First-principles data

* CaIr₂SiPb (space group I4mm): LAK V/N 20.7 Å³ per atom
* AlB3P2Bi2 (space group Cmm2): LAK V/N 18.8 Å³ per atom